Calculated properties

Crystal & Space group & Case & Theory & Remark & Result \\
\hline
Cl$_{4}$SSc$_{4}$Se$_{3}$ & Fmm2, #42 & - & rVV10 & - & theoretical band gap 1.36 eV \\
AgCuHgSiTe$_{4}$ & I$\bar{4}$, #82 & - & TASK & - & theoretical band gap 0.55 eV \\
Ni$_{4}$PbSc & Cmmm, #65 & - & optB86b-vdW & - & density of states N(E) averaged over approximately E$_{F}$ ± 0.2 eV 0.926 states/eV per atom \\
Cu$_{2}$O$_{3}$ & Fdd2, #43 & - & DFT-r2SCAN & - & volume per atom 9.8 Å³ per atom \\
Hf$_{2}$N$_{3}$Y & P$\bar{3}$m1, #164 & -1% [0001] uniaxial strain & mBEEF & - & density of states N(E) averaged over approximately E$_{F}$ ± 0.2 eV 0.237 states/eV per atom; elastic strain energy 1.508 meV per atom; uniaxial stress (+ tensile, − compressive) -3.844 GPa \\
BaIn$_{2}$P$_{2}$ & R$\bar{3}$m, #166 & - & DFT-PBEsol & doubtful: the gap is so narrow that the bands may be crossed or inverted & theoretical band gap 0.04 eV \\
CdLiRbTe$_{2}$ & I$\bar{4}$m2, #119 & using the RbLiMgTe$_{2}$ cell parameters & DFT-PBEsol & - & theoretical E$_{g}$^dir 1.369 eV \\
ordered Si$_{0.5}$Sn$_{0.5}$ & I2$_{1}$3, #199 & - & DFT-PBEsol & - & volume per atom 22.8 Å³ per atom \\
Al$_{3}$Mn$_{2}$V & P4/mmm, #123 & - & PBEsol+SOC & - & net spin moment 0.82 μB/atom \\
Cu3P & Pm-3m & - & DFT (LDA) & - & theoretical band gap 0.33 eV \\
F$_{2}$LaS$_{2}$Sb & Pmn2$_{1}$, #31 & - & SevenNet-l3i5+D3(BJ) (machine-learned potential) & - & volume per atom 18.9 Å³ per atom \\
CdZnSSe & P-4m2 & on the lattice of MgZnSSe & DFT-r2SCAN & - & minimum optical phonon frequency ω$_{min}$ at the Γ point (imaginary modes negative) 37.26 cm^-1; mean clamped-ion dielectric constant 5.973; long-wavelength refractive index n$_{∞}$ averaged over polarisation directions 2.444 \\